Calculated properties

Compound; Case; Functional; Remark; Calculated thin-slab E_g including surface states prior to reaction [eV]; Highest occupied orbital energy E_HOMO of the unreacted slab (vacuum level at zero) [eV]; E_LUMO − E_vac of the slab before reaction [eV]; Calculated thin-slab E_g including surface states after reaction and desorption of any gaseous byproduct [eV]; Vacuum-aligned highest occupied eigenvalue of the slab in the final state without any gas-phase product [eV]; Energy of the slab's lowest unoccupied state relative to the vacuum level after reaction and removal of any gas-phase product [eV]
OH-terminated amorphous SiO2 (4.1 OH nm⁻²); reaction O-H* + SiMe3(NHSiMe3) → O-SiMe2(NHSiMe3)* + CH4 (first ligand exchange), simulation cell of area 1.45 nm²; HSE06-D3(BJ)//r2SCAN+rVV10; one patch of a glass that a learned potential made; 7.32; -9.09; -1.78; 5.51; -6.94; -1.43